Formula & Symmetry & Theory & Computed VBM–CBM gap [eV] \\
\hline
rhombohedral KNbO3 & R-3 & HSE06 & 5.6 \\